Al7P2As5 (space group R3m) by r²SCAN → lowest q = 0 optical phonon frequency ν_opt (minus sign if imaginary) 44.71 cm-1, direction-averaged lattice contribution to the thermal conductivity at 300 K 55.42 W/(m K), κ_lat ⊥ c at 300 K 62.86 W/(m K), κ_L,c(300 K) 40.54 W/(m K), mean phonon thermal conductivity κ_ph at 300 K, excluding phonon-isotope scattering 55.42 W/(m K)
BiGaS3 (space group P21/m) by r²SCAN → effective mass of electrons 0.45 m0
ordered BCl1.5I1.5 (space group Pm) by PET-OMat-S+D3(BJ) (machine-learned potential) → lowest q = 0 optical phonon frequency ν_opt (minus sign if imaginary) 21.15 cm-1
MnZnS2 (space group P-4m2) by rVV10 → effective mass of electrons 0.27 m0
W2CrSi2C5 (space group P3m1), on the lattice of W2HfSi2C5 by GGA-PBEsol → lowest q = 0 optical phonon frequency ν_opt (minus sign if imaginary) 54.74 cm-1
Hf3ZrCN3 (space group Pmmm) by GGA-PBEsol → N(E) within ~0.2 eV of E_F 0.297 states/eV per atom, G_VRH 181.0 GPa, VRH-averaged elastic modulus E 444.3 GPa, ν_VRH 0.227, longitudinal sound velocity v_l (polycrystalline) 6.522 km/s, polycrystalline transverse sound velocity 3.874 km/s
K2YO6I (space group Fm-3m), +1% biaxial strain in the (001) plane by HSE (remark: without LO-TO splitting) → top zone-centre optical mode 801 cm-1
ordered BeSiAs1.5P0.5 (space group C2) by Hartree-Fock (remark: doubtful: it includes the strain energy of another functional's geometry) → excess enthalpy over a mechanical mixture of I-42d BeSiP2 and I-42d BeSiAs2 4.961 meV atom⁻¹
BaSrTlTaO6 (space group F-43m) by HSEsol (remark: doubtful) → harmonic mean of the directional hole effective masses 0.567 m0
LiNbSeO6 (space group R3), on the lattice of LiNbTeO6 by r²SCAN → average distance from each atom to its closest neighbor 1.856 angstrom, average nearest-neighbor distance at the 6-coordinate Se site 1.826 angstrom
PbZn4SSe4 (space group I-4m2) by GGA-PBEsol → effective mass of electrons 0.46 m0
TaNbCrRu (space group P4mm) by r²SCAN (remark: without LO-TO splitting) → top zone-centre optical mode 296 cm-1
Ta2Ru (space group P4/mmm) by optB86b-vdW → ΔH_f -0.26 eV per atom
RuAsP (space group Pmn2_1), +1% biaxial strain in the (001) plane by r²SCAN → cell length a 2.977 angstrom, lattice parameter b 5.336 angstrom, lattice parameter c 6.027 angstrom, mass per unit volume 7.181 g/cc, average distance from each atom to its closest neighbor 2.359 angstrom, shortest Ru–X distance (X in the first shell) 2.348 angstrom; vs experimental value: unstrained RuAsP (loellingite, Pnnm): density 7.41 g/cm³ (298 K)
LiAsF6 (space group R-3) by r²SCAN → mean atomic volume 11.2 Å³/atom
Ca2PtO4 (space group Imma) by HSE12 → computed VBM–CBM gap 3.26 eV
LiRuPdIn (space group F-43m) by MS2 → N(E) within ~0.2 eV of E_F 0.725 states/eV per atom, average Fermi velocity 4.873 10⁵ m/s
Cd2Be4S3Se3 (space group P3m1) by HISS+SOC → effective mass of electrons 0.33 m0
Nb6PtAl (space group Pm-3) by r²SCAN+SOC → mean atomic volume 17.3 Å³/atom
Ta2Pd (space group P4/nmm) by GGA-PBEsol → lowest q = 0 optical phonon frequency ν_opt (minus sign if imaginary) 81.74 cm-1, basal-plane ρ_e-ph at 300 K 18.23 μΩ·cm, c-axis resistivity due to electron-phonon scattering at 300 K 34.25 μΩ·cm, electron-phonon coupling constant λ 0.535, electron mean free path at 300 K 5.065 nm
PdGaAl (space group F-43m) by r²SCAN+rVV10 → N(E) within ~0.2 eV of E_F 0.356 states/eV per atom, average Fermi velocity 11.47 10⁵ m/s
K2MgH3F (space group Immm) by GGA-PBEsol → harmonic mean of the directional hole effective masses 1.624 m0, G_VRH 19.73 GPa, VRH-averaged elastic modulus E 48.02 GPa, ν_VRH 0.217, longitudinal sound velocity v_l (polycrystalline) 5.326 km/s
Mg2Y (space group I4/mmm) by GGA-PBEsol → cell length a 3.356 angstrom, lattice parameter c 13.48 angstrom, mass per unit volume 3.008 g/cc, average distance from each atom to its closest neighbor 3.208 angstrom
Cs2Rb2TlBr5 (space group C2) by r²SCAN → average ε_∞ 2.727, directionally averaged long-wavelength refractive index 1.651